Computed values

r2SCAN+rVV10 run on hydroxylated hexagonal La2O3(0001) (10.0 OH/nm²), surface O atom (bonded to 3 La, and to Zr of the adsorbate; 0.9 Å below the adsorbate-free surface's top heavy atom) beside the adsorbed product of the step O-H* + ZrCl4 → O-ZrCl3* + HCl, adsorption density 0.83 nm⁻² (remark: one of several forms of this termination; the surface is metastable, as it has a lower form; the product may have lower forms) finished: shortest O–La bond length = 2.50 Å, max. O-La bond distance = 2.59 Å, oxygen–zirconium bond distance to the adsorbate = 1.94 Å